DFT results

crystal  space group  method  remark  conduction-band effective mass [m₀]
Ba3GeS2O3  R3m  mBEEF  doubtful  0.77
ordered Li₃As₀.₅Sb₀.₅  #187  HSE12s  -  0.28
ZnAl₂HfN₄  #121  BEEF-vdW  -  0.61
Hf₂PbSiO₈  #35  LDA+U  -  0.38
PbGe4SiN8  R3m  mBJ  -  0.35
K₂SCl₆  #225  DFT-r2SCAN  -  0.51
ScInAl2N4  P-4m2  HLE17  -  0.33
CsAgSn₂O₃  #5  TM  -  0.66
Ag₂CdSiO₄  #121  DFT-r2SCAN  -  0.29
ordered K₀.₅Na₁.₅CuAs  #6  DFT-PBEsol  -  0.23
Ca₂SeF₂  #139  DFT-PBEsol  -  0.52
SrCa₂Al₂As₄  #12  DFT-r2SCAN  -  0.34